crystal & system & functional & remark & result \\
\hline
α-cristobalite SiO$_2$(101) surface with 4.9 Cl atoms per nm² & reaction Cl* + Hf(NEtMe)4 → NEtMe* + HfCl(NEtMe)3 (Hf(NEtMe)4 = tetrakis(ethylmethylamido)hafnium), supercell area of 1.63 nm² & r2SCAN+rVV10 & - & net Bader charge of the reacting Si atom at the TS 3.27 e; net Bader charge of the reacting N atom at the TS -1.26 e \\
bare W(110) & reaction SiH3(NiPr2) → SiH2(NiPr2)* + H* (SiH3(NiPr2) = (diisopropylamino)silane) at a full inhibitor layer of aniline (bound by aniline → C6H6N* + ½ H2; 2.7 per nm²), less one molecule per cell,, 1.48 nm² cell & r2SCAN+rVV10 & - & net Bader charge of the reacting Si atom at the TS 1.57 e; net Bader charge of the reacting H atom at the TS -0.41 e \\
clean CoSi$_2$(111) terminated by a Si-Co-Si trilayer & reaction Hf(NMe2)4 → C8H23HfN4* + H* (by C-H scission; Hf(NMe2)4 = tetrakis(dimethylamido)hafnium) at a full inhibitor layer of (dimethylamino)trimethylsilane (bound by SiMe3(NMe2) → SiC5H14N* + H*; 2.7 per nm²), less one molecule per cell,, supercell area of 1.10 nm² & r2SCAN+rVV10 & - & net Bader charge of the reacting Si atom at the TS 0.60 e; net Bader charge of the reacting C atom at the TS 0.55 e; net Bader charge of the reacting H atom at the TS -0.22 e \\
amorphous HfO2 with 6.7 OH per nm² & reaction O-[C4H12NSi]* + Hf(OiPr)4 → O-Hf(OiPr)3* + [C4H12NSi]OiPr (Hf(OiPr)4 = tetraisopropoxohafnium) at a full inhibitor layer of bis(dimethylamino)dimethylsilane (bound by SiMe2(NMe2)2 + H* → SiC4H12N* + C2H7N; 1.7 per nm²), less one molecule per cell,, 1.19 nm² cell & r2SCAN+rVV10 & one patch of a glass that a learned potential made & net Bader charge of the reacting Si atom at the TS 3.09 e; net Bader charge of the reacting Hf atom at the TS 2.66 e \\
a-Si$_3$N$_4$ with 4.3 NH$_2$/nm² and 4.3 NH/nm² & reaction C4H11O3Si* + H2 → Si(nBu)(OH)3 + H* at a full inhibitor layer of butyltrihydroxysilane (bound by Si(nBu)(OH)3 + NH2* → SiC4H11O3* + NH3; 3.4 per nm²), supercell area of 1.16 nm² & r2SCAN+rVV10 & one patch of a glass that a learned potential made; the slab has a lower form & net Bader charge of the reacting Si atom at the TS 3.15 e; net Bader charge of the reacting O atom at the TS -1.55 e \\
hydrogen-terminated 4H-SiC(0001) surface with one H bonded to each topmost Si & reaction Si-H* + Mo(PhEt)2 → Si-Mo(PhEt)(PhEt·H)* (Mo(PhEt)2 = bis(ethylbenzene)molybdenum), supercell area of 0.98 nm² & r2SCAN+rVV10 & crowded by its periodic images; on the hexagonally stacked one of this polytype's two terraces; other bonds change too & net Bader charge of the reacting Si atom at the TS 2.01 e; net Bader charge of the reacting H atom at the TS -0.12 e; net Bader charge of the reacting Mo atom at the TS 0.89 e; net Bader charge of the reacting C atom at the TS -0.05 e \\
hydroxylated wurtzite ZnO(0001) (5.6 bridging OH/nm²) & reaction O-[C3H9Si]* + MoO2Cl2 → O-MoOCl2(O[C3H9Si])* at a full inhibitor layer of (dimethylamino)trimethylsilane (bound by SiMe3(NMe2) + H* → SiC3H9* + C2H7N; 2.8 per nm²), supercell area of 1.44 nm² & r2SCAN+rVV10 & other bonds change too; the polar slab has an unscreened field & net Bader charge of the reacting Si atom at the TS 2.99 e; net Bader charge of the reacting Mo atom at the TS 2.58 e \\